{"compound": "amorphous InGaZnO4", "system": "O atom (bonded to 1 In, 2 Ga and 1 Zn; 3.96 Å from the defect) at interstitial H (charge -1; as a hydroxyl; nearest metals Zn at 2.4 Å, Zn at 2.4 Å, Zn at 2.5 Å, In at 2.7 Å and Ga at 2.8 Å)", "method": "HSE06 on r²SCAN geometries", "remark": "such values missed their lab check; a learned potential made the glass; metals trap two of the electrons, and in HSE06 such forms are almost never as stable as charge +1; includes a lasting rearrangement of the glass", "quadrupole coupling C_Q of ¹⁷O [MHz]": 3.10}